DFT results

formula  system  theory  remark  energy change on dissociation at 0 K [eV]
gas-phase reaction IrO(OH)⁻ → IrO + OH⁻  -  ωB97M-V//ωB97X-D3(BJ)  not checked against measurements; a ground state's spin is unsure  4.63
reaction Mo(CO)₄(NH₃)⁺(g) → Mo(CO)₃(NH₃)(g) + CO⁺(g)  -  ωB97M-V//ωB97X-D3(BJ)  not checked against measurements; far from the other functionals  8.62
gas-phase fragmentation of precursor ion SiCl(OSiH₃)⁺ to product ion SiCl⁺ and neutral SiH₃O  -  ωB97M-V//ωB97X-D3(BJ)  not checked against measurements  3.51
the gas-phase dissociation MoCp(CO)2(NO)⁺ → MoCp(CO)2 + NO⁺  -  ωB97M-V//ωB97X-D3(BJ)  not checked against measurements; far from the other functionals; the double hybrid and the other functionals disagree  5.04
gas-phase dissociation TaCl4(OAc)⁺ → TaCl4 + OAc⁺ (rearranged)  -  ωB97M-V//ωB97X-D3(BJ)  not checked against measurements  1.93
the gas-phase dissociation Te(tBu)2⁻ (in loosely held pieces) → Te(tBu) + tBu⁻  -  ωB97M-V//ωB97X-D3(BJ)  not checked against measurements  2.13
gas-phase dissociation SiMe(SiH3)⁻ → SiMe⁻ + SiH3  -  ωB97M-V//ωB97X-D3(BJ)  not checked against measurements  3.12
breakup of the free negative ion RuO₂Cl₂⁻ into RuOCl₂⁻ and O fragments  -  ωB97M-V//ωB97X-D3(BJ)  not checked against measurements; unsure, as CCSD(T) disagrees  3.94
gas-phase dissociation Hf(MeCp)Me⁻ → Hf(MeCp) + CH3⁻  -  ωB97M-V//ωB97X-D3(BJ)  not checked against measurements  3.43
Ru(CO)₂⁻ + NH₃ dissociation channel of gas-phase Ru(CO)₂(NH₃)⁻  -  ωB97M-V//ωB97X-D3(BJ)  not checked against measurements  0.65
the gas-phase dissociation GeHMeCl⁺ → GeHMe + Cl⁺  -  ωB97M-V//ωB97X-D3(BJ)  not checked against measurements  8.67
gas-phase dissociation Mo(NMe2)4⁻ → Mo(NMe2)3⁻ + NMe2  -  ωB97M-V//ωB97X-D3(BJ)  not checked against measurements; the ion is at best metastable  2.63
gas-phase dissociation GaMe2(NMe2)⁻ → GaMe(NMe2) + CH3⁻  -  ωB97M-V//ωB97X-D3(BJ)  not checked against measurements; the ion is at best metastable  3.01
gas-phase dissociation PH2(NEtMe)⁺ → PH2 + NEtMe⁺ (rearranged)  -  ωB97M-V//ωB97X-D3(BJ)  not checked against measurements  0.24
gas-phase dissociation InH2(OiPr)⁻ → InH(OiPr)⁻ + H  -  ωB97M-V//ωB97X-D3(BJ)  not checked against measurements  1.79
Br⁻ + ZrClBr₂ dissociation channel of isolated ZrClBr₃⁻  -  ωB97M-V//ωB97X-D3(BJ)  not checked against measurements  2.72
gas-phase fragmentation of precursor ion GaF(OH)⁺ to product ion GaF⁺ and neutral OH  -  ωB97M-V//ωB97X-D3(BJ)  not checked against measurements  3.95
gas-phase dissociation (SiMe2OMe)2O⁻ (in loosely held pieces) → CH3OSi(CH3)2OSi(CH3)2OCH2 + H⁻  parent molecule: 1,3-dimethoxytetramethyldisiloxane  ωB97M-V//ωB97X-D3(BJ)  not checked against measurements; the ion is at best metastable  2.87
gas-phase fragmentation of precursor ion GaH₂(AsH₃)⁺ to product ion GaH₂⁺ and neutral AsH₃  -  ωB97M-V//ωB97X-D3(BJ)  not checked against measurements  1.33
gas-phase dissociation GeH3(OMe)⁺ → GeH3 + OCH3⁺ (rearranged)  -  ωB97M-V//ωB97X-D3(BJ)  not checked against measurements  1.28
gas-phase reaction WF₃(NH₂)⁻ → WF₃ + NH₂⁻  -  ωB97M-V//ωB97X-D3(BJ)  not checked against measurements; a ground state's spin is unsure  4.58
gas-phase reaction AlCl(OH)₂⁻ → AlCl(OH) + OH⁻  -  ωB97M-V//ωB97X-D3(BJ)  not checked against measurements  4.13
the gas-phase dissociation ZrF3⁻ → ZrF2 + F⁻  -  ωB97M-V//ωB97X-D3(BJ)  not checked against measurements; a ground state's spin is unsure  4.61
gas-phase dissociation ZnCl(OPh)⁻ → ZnCl⁻ + OPh  -  ωB97M-V//ωB97X-D3(BJ)  not checked against measurements  1.90